Formula & System & Functional & Remark & Result \\
\hline
a-InGaZnO₄ (low density, 5.53 g/cc) & In atom (neighbours O at 2.07, 2.09, 2.10, 2.14 and 2.20 Å; nearest metal In at 3.27 Å), undefected host, quenched structure no. 8 & r2SCAN ΔSCF & not checked against measurements; a learned potential made the glass & core-level In 3d binding-energy shift (relative to its element's mean in the defect-free film) -0.02 eV \\
bixbyite In₂O₃ & Cl(O) center, charge +1, atom: In with 5 O at 2.07 to 2.20 Å and 1 Cl at 2.49 Å, 2.5 Å from the defect & PBEsol ΔSCF on r2SCAN geometries & such values missed their lab check, which had only other elements & core-level In 3d binding-energy shift (relative to the same site in the perfect crystal) 0.67 eV; core-level In 3d binding-energy shift (relative to the mean over In's sites in the perfect crystal) 0.64 eV \\
amorphous indium gallium zinc oxide with an atomic ratio of In:Ga:Zn = 2:1:1 & In atom (with a share of the trapped electrons; neighbours O at 2.11, 2.18, 2.20, 2.26 and 2.26 Å; nearest metal In at 2.87 Å; 1.86 Å from the defect) at an O vacancy (charge 0; the missing O was bonded to 3 In; nearest metals In at 1.7 Å, In at 1.9 Å, In at 2.3 Å, In at 3.1 Å and Ga at 3.3 Å) & HSE06 ΔSCF on r2SCAN geometries & not checked against measurements; a learned potential made the glass & core-level In 3d binding-energy shift (relative to its element's mean in the defect-free film) -0.71 eV \\